HSE06 predicts that F on O's site in amorphous In-Ga-Zn oxide (In:Ga:Zn = 1:3:6) (at an O site originally bonded to Ga at 1.83 Å, Zn at 1.94 Å, Zn at 1.94 Å, Zn at 2.40 Å) (remark: a learned potential made the glass; not checked against measurements; one site in one model) has a Fermi level, counted upwards from the conduction band minimum, at which the ion takes two electrons and parts into a neutral O vacancy and a distant ion (charge +1) of 0.37 eV.
HSE06 (relaxed in HSE06) gives chlorine substituting for oxygen in amorphous indium zinc oxide with In:Zn = 1:3 (O site originally coordinated by three Zn at 1.98, 2.03 and 2.04 Å and one In at 2.06 Å) (remark: a learned potential made the glass; not checked against measurements; one site in one model) a Fermi level, counted upwards from the conduction band minimum, at which the ion takes two electrons and parts into a neutral O vacancy and a distant ion (charge +1) of 0.49 eV.
DD-PBE0 predicts that Cl on O's site in amorphous In-Ga-Zn oxide (In:Ga:Zn = 1:2:1) (at an O site originally bonded to Ga at 1.84 Å, Ga at 1.87 Å, Zn at 2.33 Å) (remark: a learned potential made the glass; not checked against measurements; one site in one model) has a Fermi level, counted upwards from the conduction band minimum, at which the ion takes two electrons and parts into a neutral O vacancy and a distant ion (charge +1) of 0.30 eV.
HISS gives F on O's site in amorphous In-Ga-Zn oxide (In:Ga:Zn = 3:1:2) (at an O site originally bonded to Ga at 1.85 Å, Zn at 2.02 Å, Zn at 2.05 Å, In at 2.11 Å) (remark: a learned potential made the glass; not checked against measurements; one site in one model) a Fermi level, counted upwards from the conduction band minimum, at which the ion takes two electrons and parts into a neutral O vacancy and a distant ion (charge +1) of 0.29 eV.
HSE06 (relaxed in HSE06) predicts that a single Cl-for-O substitution in a low-density model of amorphous InGaZnO4 at 5.53 g/cm³ (original local environment of the O site: 1 Ga at 1.86 Å, 1 Zn at 1.94 Å, 2 In at 2.32 and 2.40 Å) (remark: a learned potential made the glass; not checked against measurements; one site in one model; includes a lasting rearrangement of the glass; a lower form of another sort isn't counted) has a Fermi level, counted upwards from the conduction band minimum, at which the ion takes two electrons and parts into a neutral O vacancy and a distant ion (charge +1) of 0.06 eV.
HSE06 predicts that a-InGaZnO (In:Ga:Zn = 1:4:1) with one O atom replaced by F (O site originally coordinated by three Ga at 1.82, 2.03 and 2.18 Å and one In at 2.34 Å) (remark: a learned potential made the glass; not checked against measurements; one site in one model) has a Fermi level, counted upwards from the conduction band minimum, at which the ion takes two electrons and parts into a neutral O vacancy and a distant ion (charge +1) of 0.13 eV.
HSE06 predicts that a-InGaZnO (In:Ga:Zn = 2:1:2) with one O atom replaced by F (host O site with Ga/Zn/Zn/In neighbours originally at 1.94/1.98/1.99/2.22 Å) (remark: a learned potential made the glass; not checked against measurements; one site in one model) has a Fermi level, counted upwards from the conduction band minimum, at which the ion takes two electrons and parts into a neutral O vacancy and a distant ion (charge +1) of 0.97 eV.
HSE06 gives F on O's site in amorphous In-Zn oxide (In:Zn = 1:2) (at an O site originally bonded to Zn at 1.99 Å, In at 2.17 Å, In at 2.19 Å, In at 2.35 Å) (remark: a learned potential made the glass; not checked against measurements; one site in one model) a Fermi level, counted upwards from the conduction band minimum, at which the ion takes two electrons and parts into a neutral O vacancy and a distant ion (charge +1) of 1.25 eV.
r2SCAN gives a-InGaZnO (In:Ga:Zn = 5:1:6) with one O atom replaced by F (where the removed O had bonds to Zn (2.02 and 2.24 Å) and In (2.14 and 2.36 Å)) (remark: a learned potential made the glass; not checked against measurements; one site in one model) a Fermi level, counted upwards from the conduction band minimum, at which the ion takes two electrons and parts into a neutral O vacancy and a distant ion (charge +1) of 0.85 eV.
HSE06 gives F on O's site in amorphous Ga-Zn oxide (Ga:Zn = 1:2) (at an O site originally bonded to Zn at 1.95 Å, Zn at 1.97 Å, Zn at 2.00 Å, Zn at 2.02 Å) (remark: a learned potential made the glass; not checked against measurements; one site in one model; includes a lasting rearrangement of the glass) a Fermi level, counted upwards from the conduction band minimum, at which the ion takes two electrons and parts into a neutral O vacancy and a distant ion (charge +1) of 0.85 eV.
r2SCAN predicts that F on O's site in amorphous In-Ga oxide (In:Ga = 3:1) (at an O site originally bonded to Ga at 1.91 Å, In at 2.20 Å, In at 2.21 Å, In at 2.33 Å) (remark: a learned potential made the glass; not checked against measurements; one site in one model; includes a lasting rearrangement of the glass) has a Fermi level, counted upwards from the conduction band minimum, at which the ion takes two electrons and parts into a neutral O vacancy and a distant ion (charge +1) of 1.10 eV.
HSE06 (relaxed in HSE06) predicts that fluorine substituting for oxygen in amorphous gallium zinc oxide with Ga:Zn = 2:1 (O site, first coordination shell in the undefected structure: 2 Ga (1.83, 1.94 Å) + 1 Zn (2.09 Å)) (remark: a learned potential made the glass; not checked against measurements; one site in one model) has a Fermi level, counted upwards from the conduction band minimum, at which the ion takes two electrons and parts into a neutral O vacancy and a distant ion (charge +1) of 0.09 eV.